{"formula": "CuAl2-type iron distannide", "case": "niobium substituting for iron (NbFe), dopant: Nb, 25%", "xc": "TASK", "remark": "not the ground state", "near-Fermi-level density of states (DOS, window half-width ≈ 0.4 eV) [states/eV per atom]": 0.564, "spin polarisation of the electronic states near the Fermi level [%]": -16.02, "net spin magnetization integrated over the cell [μ_B]": 7.51, "largest atomic spin magnetic moment [μ_B]": 3.049}